With transition-state theory on rev-vdW-DF2//r2SCAN+rVV10 (no better than guessing on published processes), we obtain for the initial uptake of MoO2Br2 after the inhibitor bis(dimethylamino)dimethylsilane (100 Pa; a layer with a one-molecule gap in each cell wherever it stays) on clean TiN(100) versus amorphous SiO2 with a surface OH density of 4.1 per nm² (precursor pressure of 10 Pa) (remark: this method missed its lab check on sticking probabilities; first steps on ideal surfaces, not a film's selectivity; one patch of a glass that a learned potential made; the slab has a lower form; this approach missed its lab check on selectivity) a decades of uptake selectivity, TiN(100) over SiO2, at 250 °C of 6.5.